With rev-vdW-DF2, we obtain for an adlayer of atomic Br on Hf/N-terminated HfN(100) (1.03 nm² cell) (remark: not checked against measurements; the program warned about an electronic state) a ΔEf per adsorbate at 8.8 nm^-2 vs. Br₂(g), mean of -2.46 eV. With r2SCAN+rVV10, we obtain for pyridine adsorbed on bare α-Al2O3(0001) (coverage 0.73 per nm², intact) a distortion energy of the surface on adsorption of 0.33 eV, an adsorbate contribution to the deformation energy of 0.04 eV, an interaction energy between the distorted adsorbate and distorted surface of -2.40 eV and an adsorption energy contribution from nonlocal vdW correlation of -0.25 eV. Calculations on the reaction [C4H7O2]* + MoO2Cl2 → Cl* + [C4H7O2]MoO2Cl at a full inhibitor layer of butanoic acid (bound by nPrCOOH + NH2* → C4H7O2* + NH3; 4.3 per nm²), less one molecule per cell, on a-Si₃N₄ with 4.3 NH₂/nm² and 4.3 NH/nm² (A = 1.16 nm², P = 10 Pa) with transition-state theory on ωB97M-V//r2SCAN+rVV10 (remark: not checked against measurements; an unconfirmed saddle; its edge-sharing tetrahedra may be unusually reactive; one patch of a glass that a learned potential made; the slab has a lower form; with estimated vibrations) yield a base-10 logarithm of the per-site net rate in s⁻¹ at 250 °C, assuming no competing reactions of -8.4, a base-10 logarithm of the per-site net rate in s⁻¹ at 400 °C, assuming no competing reactions of -6.7 and a base-10 logarithm of the per-site net rate in s⁻¹ at 550 °C, assuming no competing reactions of -5.6. Calculations on Pd at an interstitial site in cubic In₂O₃ (using elemental reference phases for the atomic chemical potentials) with HSE (remark: a lower state may be missing; a hybrid suits this metal reservoir poorly; not checked against measurements) yield a defect formation enthalpy with the Fermi energy at midgap of 1.99 eV, a stable charge state q at midgap EF of 2 e, an E_f(q = +4, EF = E_VBM) of -2.04 eV, an E_f(q = +3, EF = E_VBM) of -1.47 eV, an E_f(q = +2, EF = E_VBM) of -0.61 eV and an E_f(q = +1, EF = E_VBM) of 1.17 eV. Calculations on LuNiSn in Pnma (r2SCAN structure, axes b < a < c) with HSE yield a specific Sharvin conductance, (111) plane of 0.475 ×10¹⁵ S/m². With scalar-relativistic LDA, we obtain for an isolated pair of neutral Cl and As atoms (lowest electronic state found, relative to the separate atoms) (remark: not checked against measurements) an interaction energy ΔE_int at 0.2 Å of 10461.1 eV, an interaction energy ΔE_int at 0.25 Å of 6427.4 eV, an interaction energy ΔE_int at 0.3 Å of 4152.7 eV, an interaction energy ΔE_int at 0.35 Å of 2823.6 eV, an interaction energy ΔE_int at 0.4 Å of 2011.5 eV and an interaction energy ΔE_int at 0.45 Å of 1482.7 eV. Calculations on an In atom (bonded to 5 O; 3.14 Å from the defect) at an O vacancy holding one H (charge +1; as H on metal; the missing O was bonded to 2 In and 1 Ga; nearest metals In at 1.9 Å, In at 2.1 Å, Ga at 2.6 Å, Ga at 3.1 Å and Ga at 3.3 Å) in amorphous InGaO_x (In/Ga = 2/1) with r²SCAN (remark: such values missed their lab check, which had only other elements; a learned potential made the glass) yield a C_Q(¹¹⁵In) of 312 MHz and a η (EFG) of 0.11. With PBE0-D3(BJ), we obtain for the gas-phase reaction TiH(NEtMe)3 → Ti(NEtMe)2 + HNEtMe an absolute value of the TS imaginary frequency of 1234 cm^-1, a r‡(Ti···H), breaking of 1.867 Å, a r‡(Ti···N), breaking of 1.998 Å and a dTS(N-H), forming bond of 1.308 Å. With PBE0-D3(BJ), we obtain for the gas-phase reaction Al(CH3CH(CH3)O)Cl2 → Al(CH3CH(CH2)O)Cl + HCl (remark: not checked against measurements) an enthalpy of reaction at 298 K of 242.4 kJ/mol and a reaction entropy at 298 K and 1 bar of 136 J/(mol K). Calculations on tetragonal Pd₅TlAs in P4/mmm, No. 123 (structure optimized with r2SCAN) with r2SCAN + Boltzmann transport with a constant mean free path (remark: not checked against measurements) yield a transverse Lorentz-force magnetoresistance Δρ/ρ (mean over three axes, B × MFP = 100 T nm) of 1.6 %, a transverse Lorentz-force magnetoresistance Δρ/ρ (mean over three axes, B × MFP = 1000 T nm) of 46 %, an orbital magnetoresistance with field parallel to current (average of three axes, B times mean free path = 100 T nm) of 0.35 % and an orbital magnetoresistance with field parallel to current (average of three axes, B times mean free path = 1000 T nm) of 9.9 %. With GGA-PBEsol, we obtain for the Al vacancy on Al-terminated A15 Mo3Al(110) (ideal cut, lowest-energy termination) (remark: not checked against measurements; this ideal face wouldn't be stable in equilibrium) an effective formation energy, measured from the perfectly stoichiometric bulk crystal at 300 °C of 1.42 eV. With ωB97M-V//r2SCAN+rVV10, we obtain for EtOH adsorbed on hydroxylated monoclinic HfO2(001), with 7.6 bridging OH per nm² (coverage 0.95 per nm², intact) (remark: not checked against measurements) an Ead (negative values indicate attraction to the surface) of -1.23 eV. With scalar-relativistic LDA, we obtain for the magnesium–tungsten neutral-atom pair in isolation (lowest state found, E(AB) − E(A) − E(B)) (remark: not checked against measurements) an interaction energy ΔE_int at 0.6 Å of 696.8 eV, an interaction energy ΔE_int at 0.7 Å of 404.0 eV and an interaction energy ΔE_int at 0.8 Å of 250.4 eV. With rev-vdW-DF2//r2SCAN+rVV10, we obtain for the reaction Mo(CO)6 → Mo(CO)5* + CO* at a full inhibitor layer of methanethiol (bound by MeSH → CH3S* + ½ H2; 8.1 per nm²) on bare W(110) (1.48 nm² cell) (remark: not checked against measurements; other bonds change too; the inhibitors move aside, over an unknown barrier) an E(adsorbed products) − E(separated reactants) of 1.56 eV. Calculations on the reaction NH2* + H* → NH3(g) (recombinative desorption) at two neighbouring top atoms (Ga-NH2 and Ga-H) on H-terminated Al₀.₂₅Ga₀.₇₅N(0001) apart from the reaction site (H-covered to 0.75 monolayer, 1.04 nm² periodic surface cell) with transition-state theory on RPBE//r2SCAN+rVV10 (remark: r2SCAN+rVV10 missed its lab check on barriers; one random arrangement of the alloy; the products lie above the transition state; the surface rearranged as it relaxed) yield a log10 k (k in s⁻¹) at 700 °C of 7.0, a log10 k (k in s⁻¹) at 900 °C of 8.1 and a log10 k (k in s⁻¹) at 1100 °C of 9.0. With B3LYP-D4/C-PCM with no outer waters, we obtain for [La(C₂H₆O₇P₂)(H₂O)₆]⁺ in aqueous solution (square antiprismatic, singlet, ligand bound by 2 phosphoryl O, protonated at alcohol O and phosphoryl O ×2; ligand, in any protonation state: 1-hydroxyethane-1,1-diphosphonate) an O–H bond length for the most positively charged H of 0.973 Å, a ZPVE of 655.7 kJ/mol and a number of atoms directly bonded to the lanthanum atom of 8.